Calculated properties

rhombohedral MgCaO<sub>2</sub> [R-3m], -2.4% biaxial strain in the (0001) plane by DFT-r2SCAN (remark: without LO-TO splitting) => maximum zone-center phonon frequency (no LO-TO splitting) 552 1/cm
tetragonal AuCu<sub>2</sub>Zn [P4/mmm] by DFT-r2SCAN => cell parameter a 3.815 Å, mass per unit volume 11.96 g/cc, mean nearest-neighbour distance 2.663 Å
rhombohedral VFe<sub>4</sub>AlSn<sub>2</sub> [R-3m] by DFT-PBEsol => compression modulus 207 GPa
cubic Ge<sub>3</sub>As<sub>4</sub> [Fd-3m] by PET-OMat-S (machine-learned potential) => formation energy per atom 0.22 eV per atom